DFT results

Within BEEF-vdW, the (11-20) face of SrCa2Mg2Ga2 intermetallic (space group R-3m) (slab thickness = 9.7 Å) is found to have a work function φ of 3.43 eV.
An Ag-on-Cd substitution in cesium magnesium cadmium phosphide Cs2MgCdP2 (space group P-4m2) (1 of 8 replaced) was studied in r2SCAN+SOC, where its ΔE_sub equals 1.24 eV.